Computed values

compound; symmetry; system; theory; remark; result
m-hafnium dioxide; -; N_O–Ta_Hf pair, O site, CN = 4 (Hf), d_avg = 2.20 Å, M = 1 μB (q = -1), 2 μB (q = -2); DD-r²SCAN; "the pair isn't bound at some charges; the host also self-traps holes; such values missed their lab check"; emission width at 0 K (hole capture at charge -2) 0.54 eV
a-In-Zn-O (cation ratio In:Zn = 5:1); -; "O atom (neighbours In at 2.22 Å (which has 6 O), In at 2.22 Å (5 O), In at 2.25 Å (6 O), In at 2.29 Å (5 O); 2.43 Å from the defect) at an O vacancy (charge +2; the missing O was bonded to 3 In; nearest metals In at 2.3 Å, In at 2.4 Å, In at 2.4 Å, In at 3.2 Å and In at 3.5 Å)"; LAK with a full core hole on r²SCAN geometries; "such values missed their lab check; a learned potential made the glass"; "shift of the onset of the O K-edge absorption (relative to the same atom without the defect) 0.11 eV; shift of the centroid of the O K-edge absorption (relative to the same atom without the defect) 0.06 eV"
cubic elemental silver; Fm-3m; S solute substituting for Ag at the edge dislocation with Burgers vector 1/2⟨110⟩, Burgers vector b = 1/2⟨110⟩, ξ = ⟨112⟩, glide on (111), linear defect density of 1 per 9.9 Å; PBEsol; the same calculation in r2SCAN missed its lab check; binding energy to the dislocation (positive if they attract) 0.21 eV
gaseous InH3(py); -; name: trihydrido(pyridine)indium; binary-encounter-Bethe (BEB) theory on G0W0 levels//ωB97X-D3(BJ); not checked against measurements; "total electron-impact ionization cross section at 10 eV 0.190 Å²; total electron-impact ionization cross section at 12 eV 1.30 Å²; total electron-impact ionization cross section at 15 eV 3.42 Å²; total electron-impact ionization cross section at 20 eV 7.27 Å²; total electron-impact ionization cross section at 30 eV 12.9 Å²; total electron-impact ionization cross section at 50 eV 17.7 Å²"
OH-terminated α-cristobalite SiO2(101) with 4.9 single Si-OH groups per nm²; -; "band of the Si-O stretch of OH bonded to Si (mixed with the bend of OH bonded to Si; motion of the slab's own bonds; the lower in wavenumber of 2 such; one mode per cell) at the reacting site after the step Hf-O-H* + ZrCl4 → Hf-O-ZrCl3* + HCl (earlier: HfCl4 binds at O-H and loses Cl as HCl, then H2O replaces the grafted group's Cl with OH, releasing HCl (three times)), cell area 1.6 nm²"; PBEsol; "not checked against measurements; the product may have lower forms; rough, from few k-points"; infrared intensity (per cell, summed over both in-plane directions) 37 km/mol
substitutional Br on one Al site 5.7 Å below the Al-terminated NiAl(100) surface; -; -; rev-vdW-DF2; "this method missed its lab check on pure metals; the clean slab may be magnetic"; substitution energy (Br taken from gaseous HBr minus ½ H2, Al returned to solid Al) 4.29 eV
clean AlN(10-10) slab; -; "B atom (in BF2; bonded to 2 F, and to N of the surface) of reacted BF3 (split into BF2 (on Al and N) and F (on Al)), surface concentration Γ = 1.08 nm⁻²"; r²SCAN+rVV10; other products may be lower; "shortest bond length B-F 1.30 Å; longest bond length B-F 1.44 Å; bond length B-N (to the surface) 1.40 Å; height above the adsorbate-free surface's top heavy atom 1.4 Å"
SiH4* + F* → SiH3* + HF* on Mo(321) (10.8 F/nm² precoverage); -; surface cell area 1.11 nm²; rev-vdW-DF2; "this method missed its lab check on clean surfaces' barriers; the layer rearranges into a higher form than its reference, and a lower one may exist; an adsorbed state may be short-lived; it may split as it lands"; activation barrier from the separately adsorbed reactants 1.50 eV
non-crystalline In–Ga–Zn oxide with [In]:[Ga]:[Zn] = 2:1:2; -; "O atom (bonded to 3 In and 1 Ga; 3.60 Å from the defect) at interstitial H (charge -1; as a hydroxyl; nearest metals Zn at 2.6 Å, In at 2.6 Å, In at 2.9 Å, In at 2.9 Å and In at 3.0 Å)"; r²SCAN; "such values missed their lab check; a learned potential made the glass; it may ionize in a larger cell; metals trap two of the electrons, and in HSE06 such forms are almost never as stable as charge +1"; "quadrupole coupling C_Q of ¹⁷O 1.97 MHz; field-gradient asymmetry η 0.57"
initially bare Si(100), with buckled dimers (p(2×2)), then modified (added Cl: 13.5 per nm²); -; recoil ejection of SiCl3 from the surface, kick along the outward normal to the group SiCl3 as a whole, which has 1 Si-Si bond to the surface and whose Si lies 1.88 Å below the highest atom, 1.18 nm² cell at 0 K; PBEsol on r²SCAN geometries; the same calculation in r2SCAN missed its lab check on differences between elements' cohesive energies; frozen-atom removal energy (to take neutral SiCl3 far away with every atom frozen) 2.75 eV
cubic diamond (carbon); -; Nb_C center, charge 0, spin 1/2, about D2d symmetry, nucleus: C with 4 C at 1.54 to 1.56 Å, 2.96 Å from the atom with the most spin, mean of 4 alike; r²SCAN on HSE06 geometries; in a test radical the isotropic part was over 25% off the all-electron value; "isotropic ¹³C hyperfine coupling a -2.28 MHz; axial ¹³C hyperfine coupling b (A∥ = a + 2b) 0.53 MHz"
anatase TiO2; I41/amd; Cr on Ti's site, charge +1, spin 1/2, about Cs symmetry; DD-PBE0 on HSE06 geometries; -; "net spin on all the Cr atoms 1.11 electrons; net spin on all the O atoms -0.14 electrons; net spin on all the Ti atoms 0.03 electrons"
lithium- and gallium-codoped wurtzite ZnO, with 16.7% and 16.7% of cation sites occupied, respectively; -; σ = 0, single SQS configuration, Zn32Li8Ga8O48; HSE06; not checked against measurements; longitudinal sound speed along c at open circuit 6.07 km/s
SiF3CH3* → CH3* + SiF3* on Si-terminated Mo5Si3(110); -; -; harmonic transition-state theory on r²SCAN+rVV10//rev-vdW-DF2; the same calculation in rev-vdW-DF2 missed its lab check on barriers; "log10 of the forward rate constant in s⁻¹ (200 °C) -7.3; log10 of the forward rate constant in s⁻¹ (300 °C) -4.1; log10 of the forward rate constant in s⁻¹ (400 °C) -1.8; log10 of the backward rate constant in s⁻¹ (300 °C, per site at unit coverages) -6.8; log10 of the reaction probability per collision from the gas (300 °C) -16.8"
gas-phase dissociative ionization e⁻ + Sc(NH2)(OiPr)2 → Sc(OiPr)2⁺ + NH2 + 2 e⁻; -; -; PBE0-D3(BJ)//ωB97X-D3(BJ); not checked against measurements; thermochemical threshold energy at 0 K 9.61 eV
defect complex V_O + 2 F near the heterointerface of a monoclinic HfO2(001) film on amorphous SiO2; -; distance to interface 1 = 2.5 Å, in m-HfO2; TASK; "one site in one model; shallow levels aren't counted"; "stable charge with the Fermi level at the VBM of monoclinic HfO2 2 e; stable charge with the Fermi level at the CBM of monoclinic HfO2 0.00 e"
the reaction CH3NCH* → CH2NCH* + H* on Al/Cu-terminated η2-CuAl(001) (axes b < c < a); -; -; rev-vdW-DF2; "this method missed its lab check; the barrier may be too low, as DFT didn't follow the whole path"; activation barrier from the adsorbed reactant 1.12 eV
zirconium at the [1-10] tilt Σ11 (113) symmetric coincidence-site-lattice grain boundary in FCC Rh; -; one segregated atom for every 0.84 nm² of boundary; r²SCAN; only its sign was checked against measurements; "Rice-Wang change in the work of separation per solute atom (negative if embrittling) (solute at its most stable site on either fracture surface) -0.23 eV; change in the work of separation per area (solute at its most stable site on either fracture surface) -0.04 J/m²"
cubic perovskite strontium titanium oxide; -; Rh_Sr center; r²SCAN; the spin is unsure; local moment on the Rh atom (charge 0, in its PAW sphere) 0.81 μB
sulfur vacancy with an added chlorine atom near the interface of amorphous HfO2 deposited on monolayer WS2; -; 1.5 Å from interface 1, on the WS2 monolayer side; HISS; "one site in one model; not checked against measurements"; "passivation reaction energy (negative if exothermic) exchanging atoms with Cl2 molecules (Fermi level at mid-gap of monolayer WS2) -2.11 eV; passivation reaction energy (negative if exothermic) from HCl, releasing 1/2 H2 (Fermi level at mid-gap of monolayer WS2) -1.09 eV"
a-HfO2/a-InGa3Zn2O8 stack; -; "added N atom (bonded to 1 O at 1.23 Å, 1 In at 2.30 Å and 1 Hf at 2.59 Å; 0.1 Å into the amorphous HfO2 from the interface) at an O vacancy with added N (charge +3; spin moment 2 μB; 0.1 Å into the amorphous HfO2 from the interface) in a stack"; HSE06; "one small model of the interface; includes a wider rearrangement of the stack; atoms move off their sites"; intrinsic-atomic-orbital (IAO) charge of N (ground state) -0.16 e
non-crystalline In–Ga–Zn oxide with [In]:[Ga]:[Zn] = 10:1:1; -; "O atom (bonded to 3 In and 1 Zn; 3.96 Å from the defect) at an O vacancy with one H 2.1 Å away (charge -1; as H on metal; the missing O was bonded to 3 In and 1 Zn; the metals nearest to the vacant site are In at 1.6 Å, In at 1.8 Å, Zn at 2.4 Å, In at 2.8 Å and In at 3.5 Å)"; LAK on r²SCAN geometries; "such values missed their lab check; a learned potential made the glass; it may ionize in a larger cell; metals trap two of the electrons, and in HSE06 such forms are almost never as stable as charge +1; the sign means little, as η is near 1"; quadrupole coupling C_Q of ¹⁷O 1.47 MHz
α-aluminium oxide; -; C_O center, total magnetization (μB): 0 for q = +6, 1 for q = +5, metastable minimum for q = +6; r²SCAN; "it has rearranged away from the named sites; one charge is never the lowest (negative U); the same atoms are lower as another defect; an unsure charge correction"; "mass-weighted displacement ΔQ between the charge states (+6/+5) 2.01 amu^½ Å; largest displacement of an atom between the charge states (+6/+5) 0.31 Å"
monoclinic gallia; -; In_Ga–O_i pair, charge -1, spin 1/2, on the Ga site with 6 O at a mean 2.00 Å, about C1 symmetry, nucleus: Ga with 6 O at 1.92 to 2.13 Å, 2.68 Å from the atom with the most spin; HSE06; "this charge is never the stable one; the isotropic part lacks core polarization"; "isotropic ⁶⁹Ga hyperfine coupling a -19.6 MHz; axial ⁶⁹Ga hyperfine coupling b (A∥ = a + 2b) -0.46 MHz"